[scalar-relativistic LDA] an isolated pair of neutral Sn and Pb atoms, lowest electronic state found, spin-unrestricted (remark: unlike r2SCAN's): Nα − Nβ at R = 0.5 Å = 2
[harmonic transition-state theory on r2SCAN+rVV10//rev-vdW-DF2] NBN(ads) → BN(ads) + N(ads) on the Mo(321) surface (remark: the same calculation in rev-vdW-DF2 missed its lab check on barriers): log₁₀ of the forward rate constant kf (s⁻¹) at 200 °C = 2.8, log₁₀ of the forward rate constant kf (s⁻¹) at 300 °C = 4.5, log₁₀ of the forward rate constant kf (s⁻¹) at 400 °C = 5.8, log10 of the reverse reaction rate per site in s⁻¹ at unit coverages and 300 °C = 2.5